Computed values

* Heusler Ni2TiAl, V_Al×, 32-atom supercell, elemental reference states: PW91 (remark: doubtful: it includes the strain energy of another functional's geometry) E_form 3.08 eV
* phi-AgIn2 (I4/mcm), neutral In-on-Ag antisite, 24-atom cell, Ag-rich: r2SCAN (remark: doubtful: it includes the strain energy of another functional's geometry) E_form 0.26 eV
* Sr2PdO3 (Immm), V_O× (next to 1 Pd), 30-atom supercell at +3.6% equibiaxial strain parallel to (001), pure elements as reservoirs: MS2 (remark: doubtful: it includes the strain energy of another functional's geometry) E_form 4.17 eV
* Si5C3Ge2 (Cm), neutral Ge-on-Si antisite (site 1 of 5), 30-atom cell, from the pure elements: PET-OMAD-S (machine-learned potential) E_form 0.63 eV
* GaAlP2 (I-42d), P_Ga×, 32-atom supercell, elemental reference states: PBEsol E_form 2.48 eV
* B2AsSb (R3m), V_As×, 28-atom supercell, elemental reference states: PBE E_form 5.38 eV
* InAl3N4 (Cm), neutral Al vacancy (site 1 of 3), 32-atom cell, from the pure elements: PET-OMat-S (machine-learned potential) E_form 8.40 eV
* WNbS3Te (P3m1), V_Te×, 24-atom supercell, elemental reference states: PET-MAD-S 1.6 (machine-learned potential) (remark: doubtful: it includes the strain energy of another functional's geometry) E_form 0.88 eV
* Nb2CP (P63/mmc), neutral P-on-C antisite, 32-atom cell, from the pure elements: r2SCAN E_form 0.98 eV
* rocksalt tantalum(IV) carbide (Fm-3m), V_C×, Ta-rich environment, 32 atoms per supercell: PBEsol (remark: doubtful) E_form -0.68 eV
* SnGeSeTe (R3m), Cu_i×, 28-atom supercell, elemental reference states: LDA (remark: doubtful: it includes the strain energy of another functional's geometry) E_form 0.98 eV
* Ge3Si3N8 (Pm), neutral N vacancy (site 1 of 8), 28-atom cell, from the pure elements: PET-OMat-S (machine-learned potential) E_form 3.05 eV
* K2Te (Fm-3m), neutral K vacancy, 24-atom cell, K-rich: r2SCAN E_form 3.03 eV
* Zn2TeSe (P-4m2), neutral Te vacancy, 32-atom cell, from the pure elements: PBEsol E_form 2.86 eV
* B20 iron monosilicide, V_Si×, Si-rich environment, 32 atoms per supercell: PBEsol (remark: doubtful) E_form 3.37 eV
* Janus SnSSe, F_i×, 27-atom supercell, elemental reference states: PBE+D3(BJ) E_form -1.17 eV
* chalcopyrite lithium indium ditelluride, V_Li×, 32-atom supercell, elemental reference states: r2SCAN E_form 2.97 eV
* WMo3Si8 (C2/m), neutral Si vacancy (site 2 of 4), 36-atom cell, from the pure elements: PET-OMat-S (machine-learned potential) E_form 2.21 eV
* Li5Cl4Br (Immm), V_Li× (site 3 of 3), 30-atom supercell, elemental reference states: SevenNet-l3i5 (machine-learned potential) E_form 3.66 eV
* GaAlAsSb (R3m), V_Ga×, +0.8% biaxial strain in the (0001) plane of the ordered structure, 28-atom supercell, referenced to the pure elements: r2SCAN (remark: doubtful) E_form 2.76 eV
* KZnP (P6_3/mmc), Zn_i×, 24-atom supercell at -1% equibiaxial strain parallel to (0001), pure elements as reservoirs: vdW-DF-C09 E_form 2.34 eV
* Ba5Al5Pb (P-6m2), neutral Pb interstitial, 33-atom cell, from the pure elements: PBE E_form 0.80 eV
* Ga4Te2SeS (P3m1), neutral Ga interstitial, 32-atom cell, from the pure elements: PET-OMAD-S+D3(BJ) (machine-learned potential) E_form 1.17 eV
* vaesite (nickel disulphide), Ni_S×, Ni-rich environment, 24 atoms per supercell: MS2 (remark: doubtful: it includes the strain energy of another functional's geometry) E_form 0.76 eV
* Cu3Au-type PdAu3, Au_i×, Pd-rich environment, 32 atoms per supercell: SevenNet-l3i5 (machine-learned potential) E_form 3.65 eV
* MoNiP2 (P-3m1), P_Mo×, +0.8% biaxial strain in the (0001) plane of the ordered structure, 36-atom supercell, referenced to the pure elements: SevenNet-l3i5 (machine-learned potential) E_form 1.30 eV
* FeNiF4 (Cmmm), neutral H interstitial, 24-atom cell, from the pure elements: PBEsol (remark: doubtful: it includes the strain energy of another functional's geometry) E_form 1.28 eV
* BaHfAl4 (R3m), neutral Al-on-Hf antisite, under +1% of biaxial strain in the (111) plane, 24-atom cell, from the pure elements: PBE E_form 0.29 eV
* LaRh3B2 (P6/mmm), neutral B vacancy, 36-atom cell, from the pure elements: MACE-MPA-0 (machine-learned potential) E_form 1.05 eV
* ZnFe2HfO6 (R3), V_Zn×, 40-atom supercell, elemental reference states: r²SCAN+rVV10 (remark: doubtful: it includes the strain energy of another functional's geometry) E_form 4.44 eV
* 2H-molybdenum(IV) sulfide (P6_3/mmc), V_S×, Mo-rich environment, 24 atoms per supercell: PBE+D3(BJ) E_form 1.80 eV
* L12 Fe3Pt, V_Pt×, Fe-rich environment, 32 atoms per supercell: PBEsol E_form 2.81 eV